Computed values

[GGA-PBEsol] ScMg3 (P63/mmc): volume = 22.4 Å³/atom
[r²SCAN] tetragonal intermetallic PdNi2Ga (P4/mmm), +1.6% biaxial strain in the (110) plane, other dimensions held: density of states within about 0.2 eV of the Fermi level = 0.631 states/eV per atom, mean Fermi velocity = 2.976 10⁵ m/s, spin polarisation near the Fermi level = -65.48 %, largest spin moment on one atom = 0.498 μB, energy relative to the unstrained cell = 8.266 meV/atom, mean in-plane stress, positive in tension = 6.396 GPa
[MACE-MPA-0 (machine-learned potential)] tetragonal intermetallic Ag2Zn (I4/mmm), +2.4% biaxial strain in the (100) plane (remark: doubtful: it relaxed to a cell whose proportions differ from the given one's by over 8%): volume = 17.0 Å³/atom
[SevenNet-0 (machine-learned potential)] Zr4Ti2O3 (C2/m): energy of formation = -1.80 eV/atom
[PET-OMat-S+D3(BJ) (machine-learned potential)] monoclinic BAl4Sb5 (Cm) (remark: without LO-TO splitting): top optical phonon = 523 cm-1
[TPSS] tetragonal Sr3BeN2O (P4/mmm): calculated band gap = 1.08 eV
[GGA-PBEsol] triclinic Sr2Al2Si2PN5 (P1): volume = 13.7 Å³/atom
[HSE] SrPtO3 (Imma), -1% biaxial strain in the (100) plane: calculated smallest direct gap = 1.363 eV, energy relative to the unstrained cell = 2.754 meV/atom, mean in-plane stress, positive in tension = -3.644 GPa